Calculated properties

r2SCAN+rVV10 predicts that lead at the tin position (Pb(Sn)) (site 1 of 2) in Sn2GeSi11 (Cm) (1 in every 6 substituted) has a substitutional energy of 0.8 eV.
MACE-MPA-0 (machine-learned potential) gives Ga substituting for Al (next to 6 Al and 6 Rh) in Rh2Al5 (P63/mmc) (1 in 20) a substitutional energy of 0.6 eV.
r2SCAN gives Ag substituting for Al (4-fold site) in Ca2Al2O5 (Ima2) (1 in 8) a substitutional energy of 9.6 eV.
PET-OMat-S (machine-learned potential) gives zinc at the germanium position (Zn(Ge)) in Co6BGe2 (P-62m) (1 in every 6 substituted) a substitutional energy of 0.6 eV.
PET-MAD-S 1.6 (machine-learned potential) predicts that indium at the cadmium position (In(Cd)) in Cd2GeAs4 (Pnma) (1 in every 8 substituted) has a substitutional energy of 0.1 eV.
PET-OMat-S (machine-learned potential) gives sulfur at the bromine position (S(Br)) (next to 1 Pd) in Cs2PdHgBr6 (I4/mmm) (1 in every 24 substituted) a substitutional energy of 1.9 eV.
r2SCAN+D3(BJ) gives antimony at the titanium position (Sb(Ti)) in Ti2GeO6 (P42/mnm) (1 in every 8 substituted) (remark: doubtful: it includes the strain energy of another functional's geometry) a substitutional energy of 5.8 eV.
r2SCAN+rVV10 gives magnesium at the strontium position (Mg(Sr)) in cubic SrFeO3 (1 in every 7 substituted) (remark: doubtful: it includes the strain energy of another functional's geometry) a substitutional energy of 3.1 eV.